Calculated properties

triclinic C$_{20}$H$_{12}$ClFO$_2$S (P-1, #2) by r²SCAN+rVV10 => n(C 2p) per atom summed over filled states 2.8, DOS-weighted average of E − E$_{VBM}$ over occupied C 2p states -5.28 eV, n(H 1s) per atom summed over filled states 0.7, DOS-weighted average of E − E$_{VBM}$ over occupied H 1s states -6.34 eV, n(O 2p) per atom summed over filled states 4.4, DOS-weighted average of E − E$_{VBM}$ over occupied O 2p states -4.51 eV
triclinic C$_{10}$H$_{11}$ClO$_2$ (P-1, #2) by r²SCAN+rVV10 => n(Cl 3p) per atom summed over filled states 5.2, DOS-weighted average of E − E$_{VBM}$ over occupied Cl 3p states -2.39 eV
triclinic Fe$_3$NiO$_{24}$P$_6$V$_2$ (P1, #1) by r²SCAN+U => n(P 3p) per atom summed over filled states 1.0, DOS-weighted average of E − E$_{VBM}$ over occupied P 3p states -5.67 eV, n(O 2p) per atom summed over filled states 5.1, DOS-weighted average of E − E$_{VBM}$ over occupied O 2p states -3.49 eV
monoclinic BiSb$_2$Sc$_4$Te (P2/m, #10) by r²SCAN+rVV10 => n(Sc 3d) per atom summed over filled states 1.8, centroid of the occupied Sc 3d PDOS (E$_F$ = 0) -2.67 eV, n(Bi 6s) per atom summed over filled states 1.7, centroid of the occupied Bi 6s PDOS (E$_F$ = 0) -11.42 eV, n(Bi 6p) per atom summed over filled states 4.0, centroid of the occupied Bi 6p PDOS (E$_F$ = 0) -2.78 eV
hexagonal MoSe$_6$Te$_2$W$_3$ (P-6m2, #187) by r²SCAN+rVV10 => n(Te 5p) per atom summed over filled states 4.0, DOS-weighted average of E − E$_{VBM}$ over occupied Te 5p states -3.28 eV, n(Se 4p) per atom summed over filled states 4.3, DOS-weighted average of E − E$_{VBM}$ over occupied Se 4p states -4.00 eV
YPt7Sb2 (I4/mmm) by r2SCAN => n(Y 4d) per atom summed over filled states 2.2, centroid of the occupied Y 4d PDOS (E$_F$ = 0) -3.46 eV, n(Pt 5d) per atom summed over filled states 9.0, centroid of the occupied Pt 5d PDOS (E$_F$ = 0) -3.31 eV, n(Sb 5s) per atom summed over filled states 1.6, centroid of the occupied Sb 5s PDOS (E$_F$ = 0) -10.58 eV
triclinic CuO$_8$SrW$_2$ (P-1, #2) by r²SCAN+U => n(Cu 3d) per atom summed over filled states 9.2, DOS-weighted average of E − E$_{VBM}$ over occupied Cu 3d states -3.19 eV, n(W 5d) per atom summed over filled states 3.0, DOS-weighted average of E − E$_{VBM}$ over occupied W 5d states -4.00 eV, n(O 2p) per atom summed over filled states 4.9, DOS-weighted average of E − E$_{VBM}$ over occupied O 2p states -2.43 eV
monoclinic Cs$_2$SSe$_2$Sn (C2/m, #12) by r²SCAN+rVV10 => n(Cs 5p) per atom summed over filled states 6.0, DOS-weighted average of E − E$_{VBM}$ over occupied Cs 5p states -7.55 eV, n(Sn 5s) per atom summed over filled states 1.2, DOS-weighted average of E − E$_{VBM}$ over occupied Sn 5s states -7.62 eV, n(Sn 5p) per atom summed over filled states 2.1, n(Se 4p) per atom summed over filled states 4.9
rhombohedral BiCaIn$_2$O$_6$ (R3, #146) by r2SCAN => n(Bi 6s) per atom summed over filled states 1.5, DOS-weighted average of E − E$_{VBM}$ over occupied Bi 6s states -8.85 eV, n(Bi 6p) per atom summed over filled states 1.2, DOS-weighted average of E − E$_{VBM}$ over occupied Bi 6p states -4.21 eV, n(In 5s) per atom summed over filled states 0.6, DOS-weighted average of E − E$_{VBM}$ over occupied In 5s states -5.59 eV
AgPdSe2 (R3m) by r2SCAN => n(Ag 4d) per atom summed over filled states 9.8, centroid of the occupied Ag 4d PDOS (E$_F$ = 0) -4.25 eV, n(Pd 4d) per atom summed over filled states 8.9, centroid of the occupied Pd 4d PDOS (E$_F$ = 0) -3.63 eV, n(Se 4p) per atom summed over filled states 4.5, centroid of the occupied Se 4p PDOS (E$_F$ = 0) -3.71 eV
monoclinic AgCuSn$_2$Y$_2$ (Pm, #6) by r2SCAN => n(Y 4d) per atom summed over filled states 2.1, centroid of the occupied Y 4d PDOS (E$_F$ = 0) -2.43 eV, n(Cu 3d) per atom summed over filled states 9.7, centroid of the occupied Cu 3d PDOS (E$_F$ = 0) -3.56 eV, n(Ag 4d) per atom summed over filled states 9.7, centroid of the occupied Ag 4d PDOS (E$_F$ = 0) -5.75 eV
trigonal FSbSe (P3m1, #156) by r²SCAN+rVV10 => n(Sb 5s) per atom summed over filled states 1.9, DOS-weighted average of E − E$_{VBM}$ over occupied Sb 5s states -7.67 eV, n(Sb 5p) per atom summed over filled states 1.8, DOS-weighted average of E − E$_{VBM}$ over occupied Sb 5p states -3.61 eV, n(Se 4p) per atom summed over filled states 4.4, DOS-weighted average of E − E$_{VBM}$ over occupied Se 4p states -2.48 eV
tetragonal As$_3$Ca$_2$Rh$_4$Sb (P-4m2, #115) by r2SCAN => n(Rh 4d) per atom summed over filled states 8.4, centroid of the occupied Rh 4d PDOS (E$_F$ = 0) -2.87 eV, n(Sb 5s) per atom summed over filled states 1.6, centroid of the occupied Sb 5s PDOS (E$_F$ = 0) -10.21 eV, n(Sb 5p) per atom summed over filled states 3.3, centroid of the occupied Sb 5p PDOS (E$_F$ = 0) -4.29 eV
monoclinic Ga$_2$MgS$_6$Te (C2/c, #15) by r2SCAN => n(Ga 4s) per atom summed over filled states 0.9, DOS-weighted average of E − E$_{VBM}$ over occupied Ga 4s states -7.82 eV, n(Ga 4p) per atom summed over filled states 1.7, n(Te 5s) per atom summed over filled states 1.9, DOS-weighted average of E − E$_{VBM}$ over occupied Te 5s states -11.52 eV, n(Te 5p) per atom summed over filled states 3.0
monoclinic K$_6$OS$_6$Si$_2$ (P2$_1$/c, #14) by r²SCAN+rVV10 => n(K 3p) per atom summed over filled states 6.0, DOS-weighted average of E − E$_{VBM}$ over occupied K 3p states -12.87 eV, n(Si 3p) per atom summed over filled states 1.8, DOS-weighted average of E − E$_{VBM}$ over occupied Si 3p states -5.85 eV, n(O 2p) per atom summed over filled states 5.1, DOS-weighted average of E − E$_{VBM}$ over occupied O 2p states -4.39 eV
tetragonal HfNi$_2$Si$_3$ (I4/mmm, #139) by r2SCAN => n(Hf 5d) per atom summed over filled states 3.2, centroid of the occupied Hf 5d PDOS (E$_F$ = 0) -3.04 eV, n(Ni 3d) per atom summed over filled states 8.9, centroid of the occupied Ni 3d PDOS (E$_F$ = 0) -3.00 eV, n(Si 3p) per atom summed over filled states 3.0, centroid of the occupied Si 3p PDOS (E$_F$ = 0) -4.47 eV
monoclinic Mn$_3$O$_{10}$Si$_3$ (C2/c, #15) by r²SCAN+U => n(Mn 3d) per atom summed over filled states 5.0, DOS-weighted average of E − E$_{VBM}$ over occupied Mn 3d states -3.34 eV, n(Si 3p) per atom summed over filled states 0.9, DOS-weighted average of E − E$_{VBM}$ over occupied Si 3p states -5.52 eV, n(O 2p) per atom summed over filled states 5.1, DOS-weighted average of E − E$_{VBM}$ over occupied O 2p states -3.93 eV
triclinic CuF$_8$Hg$_2$Tl (P-1, #2) by r²SCAN+U => n(Tl 6s) per atom summed over filled states 1.2, centroid of the occupied Tl 6s PDOS (E$_F$ = 0) -4.38 eV, n(Tl 6p) per atom summed over filled states 0.5, centroid of the occupied Tl 6p PDOS (E$_F$ = 0) -5.26 eV, n(Cu 3d) per atom summed over filled states 9.1, centroid of the occupied Cu 3d PDOS (E$_F$ = 0) -4.84 eV
rhombohedral CGaTi$_6$ (R-3, #148) by r2SCAN => n(Ti 3d) per atom summed over filled states 2.9, centroid of the occupied Ti 3d PDOS (E$_F$ = 0) -1.39 eV, n(Ga 4s) per atom summed over filled states 1.2, centroid of the occupied Ga 4s PDOS (E$_F$ = 0) -6.80 eV, n(Ga 4p) per atom summed over filled states 2.9, centroid of the occupied Ga 4p PDOS (E$_F$ = 0) -2.32 eV
U2Mn3Si5 (P4/mnc) by r2SCAN => n(U 6d) per atom summed over filled states 3.1, centroid of the occupied U 6d PDOS (E$_F$ = 0) -3.40 eV, n(U 5f) per atom summed over filled states 3.0, centroid of the occupied U 5f PDOS (E$_F$ = 0) -0.70 eV, n(Mn 3d) per atom summed over filled states 5.9, centroid of the occupied Mn 3d PDOS (E$_F$ = 0) -2.27 eV
tetragonal AlMn$_2$Ti (P4/mmm, #123) by r2SCAN => n(Mn 3d) per atom summed over filled states 5.7, centroid of the occupied Mn 3d PDOS (E$_F$ = 0) -2.67 eV, n(Ti 3d) per atom summed over filled states 3.0, centroid of the occupied Ti 3d PDOS (E$_F$ = 0) -1.60 eV, n(Al 3p) per atom summed over filled states 2.6, centroid of the occupied Al 3p PDOS (E$_F$ = 0) -3.39 eV
orthorhombic BaCaPd$_{10}$ (Pmmm, #47) by r2SCAN => n(Ba 5p) per atom summed over filled states 6.0, centroid of the occupied Ba 5p PDOS (E$_F$ = 0) -12.72 eV, n(Pd 4d) per atom summed over filled states 9.4, centroid of the occupied Pd 4d PDOS (E$_F$ = 0) -2.45 eV
NbRu2Zn (P4/mmm) by r2SCAN => n(Nb 4d) per atom summed over filled states 4.0, centroid of the occupied Nb 4d PDOS (E$_F$ = 0) -2.97 eV, n(Ru 4d) per atom summed over filled states 7.5, centroid of the occupied Ru 4d PDOS (E$_F$ = 0) -2.28 eV, n(Zn 3d) per atom summed over filled states 9.9, centroid of the occupied Zn 3d PDOS (E$_F$ = 0) -6.94 eV
LaBiSb2 (P4/mmm) by r²SCAN+rVV10 => n(La 5d) per atom summed over filled states 2.1, n(La 4f) per atom summed over filled states 0.3, centroid of the occupied La 4f PDOS (E$_F$ = 0) -1.21 eV, n(Bi 6s) per atom summed over filled states 1.8, centroid of the occupied Bi 6s PDOS (E$_F$ = 0) -11.00 eV, n(Bi 6p) per atom summed over filled states 3.0
monoclinic Ba$_2$Cs$_2$NpO$_6$ (C2/m, #12) by r²SCAN+U => n(Np 5f) per atom summed over filled states 3.6, DOS-weighted average of E − E$_{VBM}$ over occupied Np 5f states -1.03 eV, n(O 2p) per atom summed over filled states 5.0, DOS-weighted average of E − E$_{VBM}$ over occupied O 2p states -1.49 eV
trigonal Mo$_2$S$_2$Te$_4$W (P3m1, #156) by r²SCAN+rVV10 => n(W 5d) per atom summed over filled states 4.8, centroid of the occupied W 5d PDOS (E$_F$ = 0) -4.03 eV, n(Mo 4d) per atom summed over filled states 5.5, centroid of the occupied Mo 4d PDOS (E$_F$ = 0) -2.30 eV, n(Te 5s) per atom summed over filled states 1.8, centroid of the occupied Te 5s PDOS (E$_F$ = 0) -11.33 eV
NdMnO3 (Pnma) by r²SCAN+U => n(Nd 5d) per atom summed over filled states 1.2, DOS-weighted average of E − E$_{VBM}$ over occupied Nd 5d states -4.21 eV, n(Mn 3d) per atom summed over filled states 4.9, DOS-weighted average of E − E$_{VBM}$ over occupied Mn 3d states -4.24 eV, n(O 2p) per atom summed over filled states 5.0, DOS-weighted average of E − E$_{VBM}$ over occupied O 2p states -3.73 eV
triclinic C$_{15}$H$_9$Br$_3$N$_2$O$_2$ (P1, #1) by r²SCAN+rVV10 => n(C 2p) per atom summed over filled states 2.6, DOS-weighted average of E − E$_{VBM}$ over occupied C 2p states -5.20 eV, n(H 1s) per atom summed over filled states 0.6, DOS-weighted average of E − E$_{VBM}$ over occupied H 1s states -5.79 eV, n(O 2p) per atom summed over filled states 4.7, DOS-weighted average of E − E$_{VBM}$ over occupied O 2p states -3.71 eV
tetragonal CrMnTiV (P4mm, #99) by r2SCAN => n(Ti 3d) per atom summed over filled states 2.9, centroid of the occupied Ti 3d PDOS (E$_F$ = 0) -1.63 eV, n(V 3d) per atom summed over filled states 3.9, centroid of the occupied V 3d PDOS (E$_F$ = 0) -1.70 eV, n(Cr 3d) per atom summed over filled states 5.2, centroid of the occupied Cr 3d PDOS (E$_F$ = 0) -1.72 eV
tetragonal AgDySb$_2$ (P4/nmm, #129) by r2SCAN => n(Sb 5p) per atom summed over filled states 3.6, centroid of the occupied Sb 5p PDOS (E$_F$ = 0) -2.86 eV
WFe4Ru (F-43m) by r2SCAN => n(W 5d) per atom summed over filled states 5.0, centroid of the occupied W 5d PDOS (E$_F$ = 0) -2.95 eV, n(Fe 3d) per atom summed over filled states 6.7, centroid of the occupied Fe 3d PDOS (E$_F$ = 0) -2.70 eV, n(Ru 4d) per atom summed over filled states 7.4, centroid of the occupied Ru 4d PDOS (E$_F$ = 0) -2.66 eV
tetragonal Al$_4$HfNi$_{15}$ (P4/mmm, #123) by r2SCAN => n(Hf 5d) per atom summed over filled states 3.3, centroid of the occupied Hf 5d PDOS (E$_F$ = 0) -3.26 eV, n(Ni 3d) per atom summed over filled states 8.9, centroid of the occupied Ni 3d PDOS (E$_F$ = 0) -2.04 eV, n(Al 3p) per atom summed over filled states 2.4, centroid of the occupied Al 3p PDOS (E$_F$ = 0) -4.32 eV